Simulation summary

DFT-r2SCAN predicts that Nb2Au2Hg7Pb5S4 (space group P3m1, no. 156) has a theoretical band-gap energy of 0.00 eV.

DFT-HSE06 predicts that Ga3AlAs4 (space group I-42m) has a theoretical band-gap energy of 1.70 eV. In experiments on Ga0.75Al0.25As (alloy, F-43m), the band gap is 1.81 eV (film, 300 K, direct, reflectivity).

B3LYP predicts that stannite copper zinc germanium sulfide has a theoretical band-gap energy of 1.74 eV. Measurements on Cu2ZnGeS4 (I-42m) find a band gap of 2.25 eV (stannite, 300 K, direct).

DFT-HSE06 gives HfNI (space group Pmmn) a theoretical band-gap energy of 2.60 eV.

r²SCAN+U gives copper manganite (space group Imma, no. 74) a theoretical band-gap energy of 0.00 eV.

DFT-r2SCAN gives Ti8Pt8Ge4Si3Sb (space group I-4m2) a theoretical band-gap energy of 0.00 eV.

DFT-HSE06 gives Ca3Cu12SnO16 (space group C2/m, no. 12) a theoretical band-gap energy of 1.03 eV.

DFT-HSE06 predicts that Tl2W2O7 (space group P21/c) has a theoretical band-gap energy of 2.99 eV.

DFT-HSE06 predicts that Cs2SiAs2 (space group Ibam, no. 72) has a theoretical band-gap energy of 1.78 eV.

r²SCAN+rVV10 gives RaAc5Sb2Te4 (space group P4/mmm, no. 123) a theoretical band-gap energy of 0.00 eV.

HSEsol predicts that TlMg3Hg4Cd8S16 (space group P-42m) has a theoretical band-gap energy of 0.75 eV.

DFT-r2SCAN predicts that MnGaO3 (space group Ibca, no. 73) has a theoretical band-gap energy of 1.44 eV.

DD-RSH-CAM with spin-orbit coupling gives Cd2GeSiP4 (space group I-4, no. 82) a theoretical band-gap energy of 2.06 eV.

DFT-HSE06 gives SrPdO3 (space group Pnma, no. 62) a theoretical band-gap energy of 2.50 eV.

DFT-r2SCAN gives CoTi3TaO10 (space group C2/m, no. 12) a theoretical band-gap energy of 1.29 eV.

DFT-HSE06 predicts that CdIn3GeN5 (space group P222_1, no. 17) has a theoretical band-gap energy of 0.87 eV.

DFT-HSE06 predicts that GaAsO3 (space group C2/c, no. 15) has a theoretical band-gap energy of 5.07 eV.

r²SCAN+rVV10 gives selenium dioxide (space group P4_12_12, no. 92) a theoretical band-gap energy of 3.03 eV.

DFT-HSE06 predicts that MgIn10Se10S6 (space group R-3m, no. 166) has a theoretical band-gap energy of 0.97 eV.

DFT-HSE06 predicts that CaGd2MgAlSi3O11N (space group F222, no. 22) has a theoretical band-gap energy of 3.24 eV.

DFT-HSE06 predicts that Sb2SiSe4 (space group P4_2/m, no. 84) has a theoretical band-gap energy of 2.33 eV.

r²SCAN+U gives Sr3Fe2O6 (space group Cc, no. 9) a theoretical band-gap energy of 2.05 eV.

DFT-HSE06 predicts that SbB3S6 (space group P-1, no. 2) has a theoretical band-gap energy of 3.21 eV.

DFT-HSE06 gives SrLaAlTiO6 (space group R3) a theoretical band-gap energy of 4.62 eV.